Task: estimate the r2SCAN + Landauer transport result for a twin boundary on the (10-12) plane of WC-type MoP (remark: this method missed its lab check on pure metals' clean boundaries).
Answer: specific resistance 1.11 fΩ m², mean electron reflection probability 44.4 % and Landauer conductance per area 0.4009 ×10¹⁵ S/m²

Task: estimate the r2SCAN + Landauer transport result for the Σ13 (31-40) twin boundary in WC-type TaN (remark: this method missed its lab check on pure metals' clean boundaries; a lower structure may exist; sensitive to the cell, as the crystal has few channels).
Answer: specific resistance 905 fΩ m², mean electron reflection probability 96.9 % and Landauer conductance per area 0.001071 ×10¹⁵ S/m²

Task: estimate the PBEsol + Landauer transport result for the Σ5 (310)[001] symmetric tilt grain boundary in bcc Mo (remark: the same calculation in r2SCAN missed its lab check).
Answer: specific resistance 0.636 fΩ m², mean electron reflection probability 44.6 % and Landauer conductance per area 0.7012 ×10¹⁵ S/m²

Q: What does LAK + Landauer transport give for the Σ19 (116)[1-10] symmetric tilt grain boundary in fcc Rh (remark: the same calculation in r2SCAN missed its lab check; may depend on the cell's size; may include another fault beside the boundary)?
A: The specific resistance is 0.436 fΩ m², the mean electron reflection probability is 51.1 % and the Landauer conductance per area is 1.171 ×10¹⁵ S/m².

Task: estimate the PBEsol + Landauer transport result for the fcc Ir(111) / Pd3Si-terminated Fe2P-type Pd2Si(0001) junction (bottom-up sequence, lattice matching 16:3 (surface cells), largest strain 1.5%, in-plane rotation of close-packed rows 21° per successive crystal) (remark: the same calculation in r2SCAN missed its lab check on sharp joins of pure metals; an idealized interface).
Answer: specific resistance 2.65 fΩ m², mean electron reflection probability (incident from the lower Ir) 86.5 %, mean electron reflection probability (incident from the upper Pd2Si) 47.4 % and Landauer conductance per area 0.2523 ×10¹⁵ S/m²

Q: What does PBEsol + Landauer transport give for the (43-72) twinning boundary in Ru (hcp) (remark: the same calculation in r2SCAN missed its lab check)?
A: The specific resistance is 0.602 fΩ m², the mean electron reflection probability is 47.6 % and the Landauer conductance per area is 0.7905 ×10¹⁵ S/m².

Q: What does r2SCAN + Landauer transport give for the (110)_bcc//(111)_fcc W/Ir interphase boundary (bottom-up sequence, lattice matching 14:15 (surface cells), largest strain 1.4%, in-plane rotation of close-packed rows 11° per successive crystal) (remark: this method missed its lab check; an idealized interface)?
A: The specific resistance is 1.44 fΩ m², the mean electron reflection probability (incident from the lower W) is 47.4 %, the mean electron reflection probability (incident from the upper Ir) is 76.9 % and the Landauer conductance per area is 0.4329 ×10¹⁵ S/m².

Q: What does PBEsol + Landauer transport give for the hcp Ru(0001) / D022 Al3Ta(112) junction (listed from the bottom up, matched at 13:3 surface cells, strained by up to 2%, each crystal's close-packed rows turned from the last one's by 21°) (remark: the same calculation in r2SCAN missed its lab check on sharp joins of pure metals; an idealized interface; sensitive to the cell, as the crystal has few channels)?
A: The specific resistance is 6.56 fΩ m², the mean electron reflection probability (incident from the lower Ru) is 94.4 %, the mean electron reflection probability (incident from the upper Al3Ta) is 29.3 % and the Landauer conductance per area is 0.09430 ×10¹⁵ S/m².

Q: What does LAK + Landauer transport give for the Al-terminated θ-CuAl2(110) / 1 atomic plane of rock-salt TiN(001) / Al-terminated θ-CuAl2(110) junction (stacking sequence from the bottom, 5:12:5 surface-cell match, coherency strain at most 2.8%, relative azimuthal rotation of close-packed rows between neighbours 16° then 16°) (remark: the same calculation in r2SCAN missed its lab check on sharp joins of pure metals; an idealized interface; may not be converged)?
A: The specific resistance is 1.97 fΩ m², the mean electron reflection probability is 63.4 % and the Landauer conductance per area is 0.3211 ×10¹⁵ S/m².

Q: What does LAK + Landauer transport give for the Ir/Ti/Ir trilayer of fcc Ir(111) and hcp Ti(0001), the Ti being 4 atomic planes thick (bottom-up layer order, 16:13:16 surface meshes in the common cell, largest strain 1.8%, in-plane misorientation of close-packed rows 14° between layers 1 and 2 and 14° between layers 2 and 3, twinned electrodes) (remark: the same calculation in r2SCAN missed its lab check on sharp joins of pure metals; an idealized interface)?
A: The specific resistance is 2.78 fΩ m², the mean electron reflection probability is 83.9 % and the Landauer conductance per area is 0.3014 ×10¹⁵ S/m².

Task: estimate the r2SCAN + Landauer transport result for the Σ9 (111)/(-1-15)[1-10] asymmetric tilt grain boundary in bcc W (remark: this method missed its lab check).
Answer: specific resistance 1.76 fΩ m², mean electron reflection probability (incident from the (111) grain) 59.4 %, mean electron reflection probability (incident from the (-1-15) grain) 61.0 % and Landauer conductance per area 0.3420 ×10¹⁵ S/m²

Q: What does LAK + Landauer transport give for the bcc W(110) / Si-terminated fluorite CoSi2(111) junction (bottom-up sequence, lattice matching 12:7 (surface cells), largest strain 1.4%, in-plane rotation of close-packed rows 24° per successive crystal) (remark: the same calculation in r2SCAN missed its lab check on sharp joins of pure metals; an idealized interface)?
A: The specific resistance is 2.52 fΩ m², the mean electron reflection probability (incident from the lower W) is 62.6 %, the mean electron reflection probability (incident from the upper CoSi2) is 68.1 % and the Landauer conductance per area is 0.2593 ×10¹⁵ S/m².

Task: estimate the PBEsol+SOC + Landauer transport result for the (22-43)[1-100] symmetric tilt grain boundary of hcp Os (remark: the same calculation in r2SCAN missed its lab check).
Answer: specific resistance 0.877 fΩ m², mean electron reflection probability 52.6 % and Landauer conductance per area 0.6002 ×10¹⁵ S/m²

Q: What does PBEsol + Landauer transport give for the Σ85 (760)[001] symmetric tilt grain boundary in fcc Al (remark: the same calculation in r2SCAN missed its lab check)?
A: The specific resistance is 0.201 fΩ m², the mean electron reflection probability is 22.6 % and the Landauer conductance per area is 1.124 ×10¹⁵ S/m².

Task: estimate the r2SCAN + Landauer transport result for the BCC Mo(110)/FCC Cu(111) contact with 7.8 × 10¹⁴ atoms/cm² of interfacial chlorine (bottom-up sequence, lattice matching 11:14 (surface cells), largest strain 1.7%, in-plane rotation of close-packed rows 4° per successive crystal) (remark: this method missed its lab check on sharp joins of pure metals; an idealized interface).
Answer: specific resistance 2.02 fΩ m², mean electron reflection probability (incident from the lower Mo) 70.1 %, mean electron reflection probability (incident from the upper Cu) 69.2 % and Landauer conductance per area 0.3441 ×10¹⁵ S/m²

Q: What does LDA + Landauer transport give for the bcc W(110) / L10 TiAl(101) junction (listed from the bottom up, matched at 12:6 surface cells, strained by up to 2.4%, close-packed rows parallel) (remark: the same calculation in r2SCAN missed its lab check on sharp joins of pure metals; an idealized interface; its magnetic state is unsure)?
A: The specific resistance is 1.57 fΩ m², the mean electron reflection probability (incident from the lower W) is 60.1 %, the mean electron reflection probability (incident from the upper TiAl) is 57.3 % and the Landauer conductance per area is 0.3734 ×10¹⁵ S/m².

Q: What does PBEsol + Landauer transport give for the Σ11 (113)[1-10] symmetric tilt grain boundary in rock-salt ZrN (remark: the same calculation in r2SCAN missed its lab check on pure metals' clean boundaries)?
A: The specific resistance is 4.43 fΩ m², the mean electron reflection probability is 83.1 % and the Landauer conductance per area is 0.1877 ×10¹⁵ S/m².

Task: estimate the PBEsol + Landauer transport result for Si substituting for Mo at the asymmetric 60° grain boundary (-9 3 4)/(-5 -1 20) in C11b MoSi2 (6.63 antisite defects per nm², lowest-energy structure found) (remark: the same calculation in r2SCAN missed its lab check on pure metals' clean boundaries; a lower structure may exist; sensitive to the cell, as the crystal has few channels).
Answer: specific resistance 24.6 fΩ m², mean electron reflection probability (incident from the (-9 3 4) grain) 75.5 %, mean electron reflection probability (incident from the (-5 -1 20) grain) 79.9 % and Landauer conductance per area 0.03155 ×10¹⁵ S/m²

Task: estimate the LAK + Landauer transport result for the bcc Mo(110) / CsCl-type NiAl(110) junction (listed from the bottom up, matched at 6:4 surface cells, strained by up to 2.5%, each crystal's close-packed rows turned from the last one's by 16°) (remark: the same calculation in r2SCAN missed its lab check on sharp joins of pure metals; an idealized interface).
Answer: specific resistance 1.75 fΩ m², mean electron reflection probability (incident from the lower Mo) 65.6 %, mean electron reflection probability (incident from the upper NiAl) 64.7 % and Landauer conductance per area 0.3721 ×10¹⁵ S/m²

Q: What does PBEsol + Landauer transport give for the Al-rich (1 0 0) antiphase boundary with displacement vector 1/2[1 -1 1] in CsCl-type IrAl (remark: the same calculation in r2SCAN missed its lab check on pure metals' clean boundaries)?
A: The specific resistance is 2.07 fΩ m², the mean electron reflection probability is 41.6 % and the Landauer conductance per area is 0.2008 ×10¹⁵ S/m².

Task: estimate the r2SCAN + Landauer transport result for the bcc Mo(001) / Al-terminated CsCl-type RuAl(001) junction (listed from the bottom up, strained by up to 2.8%, close-packed rows parallel) (remark: this method missed its lab check on sharp joins of pure metals; an idealized interface; it has moments that may be an artifact).
Answer: specific resistance 3.25 fΩ m², mean electron reflection probability (incident from the lower Mo) 80.9 %, mean electron reflection probability (incident from the upper RuAl) 81.3 % and Landauer conductance per area 0.2496 ×10¹⁵ S/m²

Q: What does r2SCAN + Landauer transport give for the fcc Cu(111) / 3 atomic planes of hcp Ti(0001) / 7 atomic planes of N-terminated rock-salt TiN(111) / fcc Cu(111) junction (listed from the bottom up, matched at 13:9:9:13 surface cells, strained by up to 2.1%, each crystal's close-packed rows turned from the last one's by 14° then 0° then 14°, the two leads aligned) (remark: this method missed its lab check on sharp joins of pure metals; an idealized interface)?
A: The specific resistance is 4.37 fΩ m², the mean electron reflection probability is 83.0 % and the Landauer conductance per area is 0.1900 ×10¹⁵ S/m².

Task: estimate the PBEsol + Landauer transport result for the asymmetric 52.2° grain boundary (5 -11 3)/(-5 -9 7) (Σ31) in fcc Cu (remark: the same calculation in r2SCAN missed its lab check).
Answer: specific resistance 0.191 fΩ m², mean electron reflection probability (incident from the (5 -11 3) grain) 18.6 %, mean electron reflection probability (incident from the (-5 -9 7) grain) 17.1 % and Landauer conductance per area 0.9328 ×10¹⁵ S/m²

Task: estimate the PBEsol + Landauer transport result for the Mo2N (fcc metal with ordered N in half of its octahedral holes)(001) / bcc Mo(110) junction (listed from the bottom up, matched at 3:8 surface cells, strained by up to 2.4%, each crystal's close-packed rows turned from the last one's by 8°) (remark: the same calculation in r2SCAN missed its lab check on sharp joins of pure metals; an idealized interface; may not be converged).
Answer: specific resistance 1.64 fΩ m², mean electron reflection probability (incident from the lower Mo2N) 53.9 %, mean electron reflection probability (incident from the upper Mo) 69.3 % and Landauer conductance per area 0.3748 ×10¹⁵ S/m²

Task: estimate the r2SCAN + Landauer transport result for the Σ9 (111)/(-1-15)[1-10] asymmetric tilt grain boundary in CsCl-type NiAl (remark: this method missed its lab check on pure metals' clean boundaries).
Answer: specific resistance 0.906 fΩ m², mean electron reflection probability (incident from the (111) grain) 50.6 %, mean electron reflection probability (incident from the (-1-15) grain) 46.2 % and Landauer conductance per area 0.5340 ×10¹⁵ S/m²

Q: What does PBEsol + Landauer transport give for the bcc Mo(110) / 6 atomic planes of Ta-terminated anti-CdI2-type Ta2N(0001) / bcc Mo(110) junction (listed from the bottom up, matched at 9:8:9 surface cells, strained by up to 2.5%, close-packed rows parallel) (remark: the same calculation in r2SCAN missed its lab check on sharp joins of pure metals; an idealized interface)?
A: The specific resistance is 2.03 fΩ m², the mean electron reflection probability is 70.6 % and the Landauer conductance per area is 0.3474 ×10¹⁵ S/m².

Q: What does LAK + Landauer transport give for the Ta-terminated rock-salt TaN(111) / hcp Ru(0001) junction (bottom-up sequence, lattice matching 3:4 (surface cells), largest strain 0.2%, in-plane rotation of close-packed rows 30° per successive crystal) (remark: the same calculation in r2SCAN missed its lab check on sharp joins of pure metals; an idealized interface)?
A: The specific resistance is 0.928 fΩ m², the mean electron reflection probability (incident from the lower TaN) is 60.9 %, the mean electron reflection probability (incident from the upper Ru) is 60.8 % and the Landauer conductance per area is 0.6554 ×10¹⁵ S/m².

Q: What does PBEsol + Landauer transport give for the Σ3 (11-1)/(-1-15)[1-10] asymmetric tilt grain boundary in L12 Al3Sc (remark: the same calculation in r2SCAN missed its lab check on pure metals' clean boundaries)?
A: The specific resistance is 2.11 fΩ m², the mean electron reflection probability (incident from the (11-1) grain) is 52.8 %, the mean electron reflection probability (incident from the (-1-15) grain) is 55.7 % and the Landauer conductance per area is 0.2576 ×10¹⁵ S/m².

Task: estimate the r2SCAN + Landauer transport result for the Σ17 (223)[1-10] symmetric tilt grain boundary in fluorite CoSi2 (remark: this method missed its lab check on pure metals' clean boundaries; may include another fault beside the boundary; a lower structure may exist; may depend on the cell's size; the boundary is a wide layer).
Answer: specific resistance 2.70 fΩ m², mean electron reflection probability 68.9 % and Landauer conductance per area 0.2548 ×10¹⁵ S/m²

Q: What does PBEsol + Landauer transport give for the Σ37 (610)[001] symmetric tilt grain boundary in fcc Ir (remark: the same calculation in r2SCAN missed its lab check)?
A: The specific resistance is 0.475 fΩ m², the mean electron reflection probability is 49.3 % and the Landauer conductance per area is 1.038 ×10¹⁵ S/m².

Task: estimate the r2SCAN + Landauer transport result for the interface between N-terminated rocksalt TiN(111) and fcc Al(111) (ordered bottom → top, strained ≤3%, close-packed directions in parallel) (remark: this method missed its lab check on sharp joins of pure metals; an idealized interface).
Answer: specific resistance 1.90 fΩ m², mean electron reflection probability (incident from the lower TiN) 71.3 %, mean electron reflection probability (incident from the upper Al) 71.2 % and Landauer conductance per area 0.3748 ×10¹⁵ S/m²

Task: estimate the r2SCAN + Landauer transport result for the (20-21) twin boundary in WC-type WC (remark: this method missed its lab check on pure metals' clean boundaries).
Answer: specific resistance 10.5 fΩ m², mean electron reflection probability 74.1 % and Landauer conductance per area 0.07091 ×10¹⁵ S/m²